A gain peak (mostly the scissor of NH2 bonded to two Ru) in the infrared difference spectrum (after less before, reacting groups only, field normal to the surface, 20 cm-1 line width) of the step N2H4 → NH2* + NH2* (N2H4 dissociates at its N-N bond) on bare (0001)-oriented Ru (simulation cell of 1.0 nm²) was studied in r2SCAN+rVV10 (remark: such values missed their lab check in r2SCAN+rVV10; the product may have lower forms), where its harmonic wavenumber equals 1545 cm-1.
Within r2SCAN on r2SCAN+rVV10 geometries, a surface O atom (bonded to H and Si, and to Ga of the adsorbate; donating an H bond to O; 0.1 Å below the adsorbate-free surface's top heavy atom) beside the adsorbed product of the step O-GaCl2* + H → O-GaCl* + HCl (earlier: GaCl3 monomer binds at O-H and loses Cl as HCl) on α-cristobalite SiO2(101) with 4.9 single silanols per nm² (coverage 0.61 per nm²) (remark: the product may have lower forms) is found to have a Bader charge of O (ground state) of -1.45 e and a Bader charge of O (with the core hole, counting its charge) of -1.04 e.
Within r²SCAN, interstitial O near the interface of amorphous ZrO2 on amorphous Al2O3 (1.5 Å into the amorphous Al2O3 from interface 1, bonded to 1 Al + 3 Zr at charge +2, bonded to 3 Al + 1 Zr at charge -2) (remark: one site in one model; one charge is only metastable; the glass itself may hold the carrier; includes a wider rearrangement of the stack; not converged with the cell's size; the same calculation in HSE06 missed its lab check) is found to have a transition level above valence band of amorphous ZrO2 (-1/-2) of 0.08 eV.
A C atom (bonded to H and 2 C, and to Ni of the surface) of intact adsorbed Ru(EtCp)2 on bare Pnma-NiSi(010) (shortest cell edge along b) (adsorption density 0.44 nm⁻²) was studied in r2SCAN ΔSCF on r2SCAN+rVV10 geometries (remark: its lab check passed, but had no case like this; the thin slab distorts; the surface is metastable, as it has a lower form; partly dissociated, with a bond stretched by over 18%), where its core-level C 1s binding energy (from the Fermi level, calibrated to one measured line) equals 284.16 eV.
Within ωB97M-V/C-PCM//B3LYP-D4, the aqueous oxidation of the Si-Si bond of SiF3-SiH2CH3 (a cluster model of carbon-doped silicon) by peracetic acid (microsolvated by 3 additional H2O, c(etchant) = 1 mol/L, oxidation in multiple steps) (remark: this method missed its lab check) is found to have a Gibbs energy of the reactant complex relative to the separated reactants (25 °C) of 30.0 kJ/mol, a Gibbs energy of the first transition state relative to the separated reactants (Si-O forms and H transfer, 25 °C) of 46.7 kJ/mol, a Gibbs energy of the intermediate relative to the separated reactants (adduct, 25 °C) of 51.7 kJ/mol, a Gibbs energy of the second transition state relative to the separated reactants (Si-O forms, Si-Si breaks, O-O breaks and H transfer, 25 °C) of 67.9 kJ/mol and a Gibbs energy of the product complex relative to the separated reactants (25 °C) of -524.9 kJ/mol.
Cleavage through a sheet of B on N sites in the (10-10) plane of TaN (space group P-6m2) (WC-type structure, 2.95 B per nm² or 1 per 4 primitive cells of the plane, neutral cell, cut between atomic planes 1.70 Å apart, with N outermost on one side and Ta on the other) was studied in r²SCAN (remark: r2SCAN probably overstates the clean faces' magnetism; the guest affects this cut only indirectly), where its rigid separation energy (at a rigid opening of 0.25 Å) equals 0.604 J/m², its rigid separation energy (at a rigid opening of 0.45 Å) equals 1.557 J/m², its rigid separation energy (at a rigid opening of 0.52 Å) equals 1.920 J/m², its rigid separation energy (at a rigid opening of 0.65 Å) equals 2.590 J/m², its rigid separation energy (at a rigid opening of 0.9 Å) equals 3.771 J/m² and its rigid separation energy (at a rigid opening of 1.4 Å) equals 5.292 J/m².
Within r²SCAN, an oxygen vacancy with Cl added, close to the interface between SiO2 and Si3N4 (depth in a-Si3N4 = 0.2 Å, relative to interface 1) (remark: one site in one model; the defect moves or rebonds away from this site; the same calculation in HSE06 missed its lab check) is found to have a transition level above valence band of amorphous Si3N4 (+1/-1) of 1.31 eV.
Iron in an interstitial position (Fe_i) in luzonite Ga0.75Al0.25As (space group P-43m) (atomically ordered alloy) was studied in DD-RSH-CAM (remark: a lower state may be missing; a less sure level; less sure for a partly filled d or f shell; this method missed its lab check), where its transition level above valence band (+2/+1) equals 0.94 eV and its transition level below conduction band (+2/+1) equals 0.95 eV.